Simulation summary

| Formula | Symmetry | System | Theory | Remark | Highest stable defect charge state [e] | Lowest charge state that is stable [e] |
|---|---|---|---|---|---|---|
| 1T-HfS2 | P-3m1 | interstitial Pd | r2SCAN+rVV10 with HSE06 band edges | a lower state may be missing; a further charge may be stable | 2 | 0.00 |